Simulation summary

cubic In3AlAs4 [#215], Zn substitutional on In (Zn_In), chemically ordered alloy by r2SCAN+rVV10 → net atomic charge of Zn from Bader analysis, defect charge state -1 0.59 e
Si, Zn interstitial (Zn_i) by r²SCAN (remark: may be far off, from a poor partition) → net atomic charge of Zn from Bader analysis, defect charge state +2 0.58 e, net atomic charge of Zn from Bader analysis, defect charge state +1 0.36 e, net atomic charge of Zn from Bader analysis, defect charge state 0 0.16 e
α-Ga2O3, Zn interstitial (Zn_i) by r²SCAN → net atomic charge of Zn from Bader analysis, defect charge state +2 1.30 e
α-Al2O3 [R-3c], interstitial Zn by r²SCAN → net atomic charge of Zn from Bader analysis, defect charge state +2 1.26 e, net atomic charge of Zn from Bader analysis, defect charge state 0 0.07 e, net atomic charge of Zn from Bader analysis, defect charge state -2 -1.20 e
3C-SiC [F-43m], Zn on Si's site by r²SCAN (remark: this charge state isn't settled) → net atomic charge of Zn from Bader analysis, defect charge state 0 0.88 e
fluorinated (10-10) facet of wurtzite-phase ZnO carrying 11.9 F per square nanometre, top Zn atom (originally bonded to 4 F and 1 O) carrying 1 HCOO (the surface has 1 F fewer), 1.34 nm² slab cell by r2SCAN+rVV10 (remark: the surface is metastable, as it has a lower form) → Bader charge of the Zn atom 1.43 e, total Bader charge on the ligands -0.67 e, displacement of the Zn atom toward the vacuum 0.07 Å, shortest surface bond of the Zn atom 1.94 Å, number of surface atoms still bonded to the Zn atom 4
AlN(11-20) clean surface, reaction Zn (adatom) + Al (top layer) → Zn (top layer) + Al (adatom) (incorporation of an adatom), in-plane supercell area 1.07 nm² by r2SCAN+rVV10 → Bader charge of the Zn atom (as an adatom) -0.05 e, Bader charge of the Zn atom (in the top layer) 1.02 e
(110)-oriented ZnF2 surface, top Zn atom (originally bonded to 5 F) carrying 1 Br (the surface has 1 F fewer), 1.65 nm² slab cell by r2SCAN+rVV10 → Bader charge of the Zn atom 1.45 e, displacement of the Zn atom toward the vacuum 0.09 Å, shortest surface bond of the Zn atom 2.04 Å, number of surface atoms still bonded to the Zn atom 5
B-Ta2O5, Zn substitutional on Ta (Zn_Ta) by r²SCAN → net atomic charge of Zn from Bader analysis, defect charge state +2 1.40 e, net atomic charge of Zn from Bader analysis, defect charge state +1 1.41 e, net atomic charge of Zn from Bader analysis, defect charge state -3 1.44 e
tetragonal BaTiO3 [P4mm], interstitial Zn by r²SCAN (remark: the perfect host is probably unstable at 0 K) → net atomic charge of Zn from Bader analysis, defect charge state +2 1.23 e
substitutional Zn on the Mo site in freestanding 2H-MoTe2 monolayer by HSE06 (remark: such sites, shapes and spins missed their lab check) → Zn Bader charge, charge state -1 0.57 e, nearest-neighbor Zn–Te distance in charge state -2 2.60 Å, Zn Bader charge, charge state -2 0.59 e